Q: What does DD-PBE0 on HSE06 geometries give for a pair made of Ga-site Be and O-site C (Be<sub>Ga</sub>–C<sub>O</sub>) in β-Ga<sub>2</sub>O<sub>3</sub> (charge 0, spin 1/2, on the Ga site with 4 O at a mean 1.84 Å and the O site with 3 Ga at a mean 1.87 Å, about C1 symmetry, nucleus: Ga with 4 O at 1.92 to 2.19 Å and 1 C at 1.99 Å, 1.99 Å from the atom with the most spin) (remark: this charge is never the stable one; the isotropic part lacks core polarization)?
A: The A<sub>iso</sub>(⁶⁹Ga) is -71.0 MHz and the dipolar hyperfine coupling T(⁶⁹Ga) (A∥ = A<sub>iso</sub> + 2T) is 5.88 MHz.

Q: What does r2SCAN molecular dynamics give for the recoil ejection of Si from the surface of α-cristobalite SiO2(101) with 4.9 single silanols per nm², then modified (OH replaced by Cl: 1.2 per nm²) (Si sitting 2.77 Å below the top atom, 4-fold coordinated to substrate O, one run after a 30.48 eV kick straight out along the normal, lateral cell area 1.63 nm², 0 K)?
A: The potential energy gained by the system at time 3.81 fs is 3.85 eV, the potential energy gained by the system at time 7.98 fs is 6.73 eV, the potential energy gained by the system at time 11.64 fs is 8.57 eV, the potential energy gained by the system at time 16.37 fs is 12.17 eV, the potential energy gained by the system at time 21.75 fs is 15.03 eV and the potential energy gained by the system at time 27.96 fs is 18.17 eV.